{"compound": "SrCaTe₂ (strontium calcium telluride)", "space_group": "No. 123", "method": "r²SCAN", "volume per atom [Å³/atom]": 35.2}
{"compound": "In₂AlP₂As", "space_group": "No. 156", "method": "HSE06", "calculated largest energy gap near the Fermi level [eV]": 1.473, "calculated gap between the highest occupied and lowest unoccupied levels [eV]": 1.473}
{"compound": "CuSnO₂ (copper tin oxide)", "space_group": "No. 99", "system": "isolated sheet, thickness of 3 layers", "method": "PBE+D3(BJ)", "cleavage energy Ecl [J/m2]": 0.40}
{"compound": "alpha-cristobalite SiO2", "space_group": "P41212", "system": "(001) surface, 5.3 Å film", "method": "GGA-PBE", "E_surf [J/m2]": 1.89, "expt.": "SiO2 (amorphous): mean surface energy = 0.259 J/m² (296 K, surface enthalpy, dried precipitated silica gel, heat of solution calorimetry)"}
{"compound": "intermetallic TiTaRuCo", "space_group": "No. 99", "system": "(110)-oriented surface, t_film = 4.4 Å", "method": "GGA-PBE", "electronic density of states near the Fermi level (within about 0.2 eV) [states/eV per atom]": 0.829, "maximum spin magnetic moment on a single atom [μB]": 0.000}
{"compound": "Cd₃HgSb₄S₈Cl₄", "space_group": "No. 6", "method": "PBEsol+D3", "directional harmonic mean hole mass ⟨1/mh*⟩⁻¹ [m0]": 1.753}
{"compound": "Hf₄CN₃", "space_group": "No. 166", "system": "(112̄0)-oriented surface, t_film = 6.4 Å", "method": "revPBE", "remark": "doubtful: it includes the strain energy of another functional's geometry", "E_surf [J/m2]": 2.93}
{"compound": "gamma-InSe", "space_group": "No. 160", "system": "Sn incorporated on the In sublattice (Sn_{In}) (site 1 of 2), substituted fraction x = 1/14", "method": "PBE+D3(BJ)", "substitution energy [eV]": 1.06}
{"compound": "Ti₂SiGe", "space_group": "No. 12", "system": "neutral Ge vacancy (V_{Ge}), (001) biaxial strain ε = +2.4% (indexed on the ordered crystal's axes), 36 atoms per cell", "method": "GGA-PBE", "mean radial displacement of the defect's first coordination shell (positive outward) [angstrom]": -0.079, "largest displacement of a host atom [angstrom]": 0.466}
{"compound": "WTiN₂ (tungsten titanium nitride)", "space_group": "No. 164", "system": "(101̄0)-oriented surface, t_film = 9.9 Å", "method": "GGA-PBE", "electronic density of states near the Fermi level (within about 0.2 eV) [states/eV per atom]": 0.373}
{"compound": "Sc₂InN₃ (scandium indium nitride)", "space_group": "No. 164", "system": "O incorporated on the N sublattice (O_{N}) (next to 6 Sc), substituted fraction x = 1/12", "method": "GGA-PBEsol", "calculated largest energy gap near the Fermi level [eV]": 1.052, "calculated gap between the highest occupied and lowest unoccupied levels [eV]": 0.000}
{"compound": "C15 ScIr₂", "system": "Lu incorporated on the Sc sublattice (Lu_{Sc}), substituted fraction x = 1/8", "method": "r²SCAN+rVV10", "remark": "doubtful: it includes the strain energy of another functional's geometry", "substitution energy [eV]": -0.31}
{"compound": "InGa₂Al₂As₅ (indium gallium aluminum arsenide)", "space_group": "No. 8", "method": "PET-OMAD-S (machine-learned potential)", "lowest optical phonon frequency at Γ (imaginary shown as negative) [cm⁻¹]": 49.91}
{"compound": "GeS", "space_group": "No. 160", "system": "(112̄0)-oriented surface, t_film = 3.8 Å", "method": "GGA-PBEsol", "avg. NN distance rNN [angstrom]": 2.443, "vertical distance between the film's topmost and bottommost nuclei [angstrom]": 1.858, "separation of the closest pair of atoms [angstrom]": 2.443}
{"compound": "rock salt TiC", "space_group": "No. 225", "method": "GGA-PBEsol", "Poisson's ratio (Hill)": 0.212, "polycrystalline longitudinal sound velocity [km s⁻¹]": 10.21, "S-wave velocity of the polycrystalline material [km s⁻¹]": 6.168, "Debye temperature from elastic wave velocities [K]": 945.6, "expt.": "Poisson's ratio = 0.19 (bulk value), longitudinal speed of sound = 10.09 km/s (ceramic, 96% dense, pulse-echo ultrasonic), transverse speed of sound = 6.1 km/s (ceramic, 96% dense, pulse-echo ultrasonic), Debye temperature = 845 K (calorimetric, per gram-atom basis, average or preferred value, low-temperature heat capacity)"}
{"compound": "Sr₃LaSi₈ (strontium lanthanum silicide)", "space_group": "No. 155", "system": "As incorporated on the Si sublattice (As_{Si}) (site 1 of 2), substituted fraction x = 1/16", "method": "r²SCAN", "unit-cell edge length a [angstrom]": 9.283, "unit-cell edge length c [angstrom]": 11.29, "average bond length at the dopant site (3 nearest neighbors) [angstrom]": 2.564, "volumetric strain based on volume per atom [%]": 1.258}
{"compound": "LuNbO4", "space_group": "I41/amd", "system": "(110) surface, 5.0 Å film", "method": "GGA-PBEsol", "E_surf [J/m2]": 0.84}
{"compound": "Sc₃InAlN₅ (scandium indium aluminum nitride)", "space_group": "No. 44", "system": "(010)-oriented surface, t_film = 9.0 Å", "method": "vdW-DF", "calculated direct band gap [eV]": 1.024}
{"compound": "zinc-blende InSb", "space_group": "F-43m", "system": "neutral In vacancy, 32-atom cell, In-rich", "method": "PBE+D3(BJ)", "remark": "doubtful: it includes the strain energy of another functional's geometry", "energy of formation [eV]": 2.66}
{"compound": "diamond-cubic Ge", "space_group": "No. 227", "method": "r²SCAN", "polycrystalline longitudinal sound velocity [km s⁻¹]": 5.240, "S-wave velocity of the polycrystalline material [km s⁻¹]": 3.223, "Debye temperature from elastic wave velocities [K]": 372.8, "expt.": "longitudinal speed of sound = 5.41 km/s, transverse speed of sound = 3.2 km/s (cubic), Debye temperature = 370 K (diamond, 0 K)"}
{"compound": "CdSnP₂ (cadmium tin phosphide)", "space_group": "No. 160", "system": "(112̄0)-oriented surface, t_film = 8.5 Å", "method": "GGA-PBE", "E_surf [J/m2]": 0.45}
{"compound": "MoGeSi", "space_group": "I4mm", "system": "(110) surface, 9.3 Å film", "method": "revPBE", "work function φ [eV]": 4.24}
{"compound": "intermetallic PtAu", "space_group": "No. 123", "method": "EAM (force field)", "volume per atom [Å³/atom]": 16.9}
{"compound": "HfTi₂N₃ (hafnium titanium nitride)", "space_group": "No. 10", "method": "r²SCAN", "remark": "doubtful: it includes the strain energy of another functional's geometry", "heat of formation [eV per atom]": -1.95}